Calculated properties

Q: What does ωB97M-V//ωB97X-D3(BJ) give for the gas-phase dissociative electron attachment e⁻ + MoCp2Me → MoCpMe + Cp⁻ (remark: not checked against measurements)?
A: The thermochemical threshold energy at 0 K is 2.41 eV.

Task: estimate the ωB97M-V//ωB97X-D3(BJ) result for electron-impact cracking of GaHF gas to GaF⁺ + H + 2e⁻ (remark: not checked against measurements).
Answer: thermochemical threshold energy at 0 K 11.40 eV